Ti3RuCu2 (P4/mmm) by r2SCAN → J$_{s}$ 0.17 T, spin polarization of the density of states at the Fermi level -10 %